We ran transition-state theory on optB88-vdW//r2SCAN+rVV10 on the reaction [C4H9S]* + Ta(NMe2)5 → NMe2* + [C4H9S]Ta(NMe2)4 (Ta(NMe2)5 = pentakis(dimethylamido)tantalum) at a full inhibitor layer of butanethiol (bound by BuSH → C4H9S* + ½ H2; 6.1 per nm²), less one molecule per cell, on bare W(110) (1.48 nm² cell, gas at 10 Pa) (remark: not checked against measurements; an inhibitor lifts off the surface, over an unknown barrier; from a constrained structure, not a true saddle; the final products' energy is unknown; the reference layer relaxed to a lower form; with estimated vibrations) and found that its log10 of net reaction events per site per second at 150 °C, disregarding competing reactions is -94.0, its log10 of net reaction events per site per second at 250 °C, disregarding competing reactions is -77.2 and its log10 of net reaction events per site per second at 350 °C, disregarding competing reactions is -65.8.
We ran transition-state theory on rev-vdW-DF2//r2SCAN+rVV10 on the reaction Hf(OiPr)4 → C12H27HfO4* + H* (by C-H scission; Hf(OiPr)4 = tetraisopropoxohafnium) at a full inhibitor layer of butanethiol (bound by BuSH → C4H9S* + ½ H2; 6.1 per nm²), less one molecule per cell, on bare Cu(111) (1.48 nm² cell, gas at 10 Pa) (remark: not checked against measurements; a surface atom is drawn up, over an unknown barrier; an unconfirmed saddle; assumes that the H is carried off; with estimated vibrations) and found that its log10 of net reaction events per site per second at 150 °C, disregarding competing reactions is -16.5, its log10 of net reaction events per site per second at 250 °C, disregarding competing reactions is -14.0 and its log10 of net reaction events per site per second at 350 °C, disregarding competing reactions is -12.3.